First-principles data

Within DFT-r2SCAN, Zn₈AgCu₄ (space group No. 139) is found to have an electrons per atom (filled shells, Cu 3d) of 9.8, a band centre from the Fermi level (filled shells, Cu 3d) of -3.49 eV, an electrons per atom (filled shells, Ag 4d) of 9.9, a band centre from the Fermi level (filled shells, Ag 4d) of -4.85 eV, an electrons per atom (filled shells, Zn 3d) of 10 and a band centre from the Fermi level (filled shells, Zn 3d) of -7.71 eV.
PtZrP (space group No. 187) was studied in DFT-r2SCAN, where its volume equals 17.0 Å³ per atom.